Calculated properties

With DFT-HSE06, we obtain for V_Ga near the SiO2/Al0.25Ga0.75N interface on the polar faces of Al0.25Ga0.75N (d = 3.9 Å from interface 2 into Al0.25Ga0.75N, (000-1) N-face of Al0.25Ga0.75N abutting SiO2, NN: 4 N) (remark: one site in one model; the defect moves or rebonds away from this site; not converged with the cell's size; this method missed its lab check) an E(+3/+2) − EV, with EV of Al0.25Ga0.75N of 1.13 eV, a trap depth below the Al0.25Ga0.75N conduction band edge, +3/+2 transition of 2.59 eV, an ε(+3/+2) − E_VBM, a-SiO2 of 2.06 eV and a trap level (+3/+2) below EC of a-SiO2 of 5.41 eV.